{"compound": "MgCl₂ (101̄4) surface", "system": "reaction Mg* + 2 Cl* + HCOOH(g) → Mg vacancy + MgCl(HCOO)(g) + HCl(g) at a top Mg atom (originally bonded to 5 Cl), 1.56 nm² cell", "method": "ωB97M-V//r²SCAN+rVV10", "remark": "r2SCAN+rVV10 missed its lab check on which materials etch", "overall reaction energy per atom removed [eV]": 3.18}
{"compound": "amorphous form of HfF₄", "system": "reaction Hf* + 4 F* + 4 Sn(acac)2(g) → Hf vacancy + Hf(acac)4(g) + 4 SnF(acac)(g) at a top Hf atom (originally bonded to 6 F), 1.39 nm² cell", "method": "rev-vdW-DF2//r²SCAN+rVV10", "remark": "r2SCAN+rVV10 missed its lab check on which materials etch; one site of one small amorphous model", "overall reaction energy per atom removed [eV]": 1.53}
{"compound": "bulk LaCl3", "space_group": "P63/m", "system": "etch reaction LaCl3(s) + 3 Hacac(g) → La(acac)3(g) + 3 HCl(g)", "method": "HSE06-D3(BJ)//r²SCAN+rVV10", "remark": "only r2SCAN+rVV10 has a lab check's verdict", "overall reaction energy per atom removed [eV]": 2.89}
{"compound": "bulk SnO2", "space_group": "P42/mnm", "system": "etch reaction SnO2(s) + 4 CH3OH(g) → Sn(OCH3)4(g) + 2 H2O(g)", "method": "RPBE//r²SCAN+rVV10", "remark": "only r2SCAN+rVV10 has a lab check's verdict", "overall reaction energy per atom removed [eV]": 1.04}
{"compound": "β-phase ZrF₄(100)", "system": "reaction Zr* + 4 F* + 2 Hdmae(g) → Zr vacancy + ZrF2(dmae)2(g) + 2 HF(g) (dmae = 2-dimethylaminoethoxide) at a top Zr atom (originally bonded to 6 F), 1.54 nm² cell", "method": "r²SCAN+rVV10", "remark": "this method missed its lab check on which materials etch", "overall reaction energy per atom removed [eV]": 3.15}
{"compound": "ZnO in its bulk form", "space_group": "P63mc", "system": "etch reaction ZnO(s) + 2 HCl(g) + THF(g) → ZnCl2(THF)(g) + H2O(g)", "method": "rev-vdW-DF2//r²SCAN+rVV10", "remark": "only r2SCAN+rVV10 has a lab check's verdict", "overall reaction energy per atom removed [eV]": -0.82}
{"compound": "amorphous Al₂O₃ with 7.2×10¹⁴ F atoms/cm²", "system": "reaction Al* + 3 F* + HI(g) → Al vacancy + AlF2I(g) + HF(g) at a top Al atom (originally bonded to 2 O and 2 F), 1.11 nm² cell", "method": "r²SCAN+rVV10", "remark": "this method missed its lab check on which materials etch; one patch of a glass that a learned potential made; the surface is metastable, as it has a lower form", "overall reaction energy per atom removed [eV]": 3.64}
{"compound": "BaF₂ (111) surface", "system": "reaction Ba* + 2 F* + 2 Sn(acac)2(g) → Ba vacancy + Ba(acac)2(g) + 2 SnF(acac)(g) at a top Ba atom (originally bonded to 7 F), 1.48 nm² cell", "method": "RPBE//r²SCAN+rVV10", "remark": "r2SCAN+rVV10 missed its lab check on which materials etch", "overall reaction energy per atom removed [eV]": 2.96}